compound & system & functional & remark & ionization energy [eV] \\
\hline
Bi2 F8 Ni1 & neutral F vacancy (next to 1 Ni) in a sheet, 33-atom supercell & r²SCAN+rVV10 & doubtful & 5.42 \\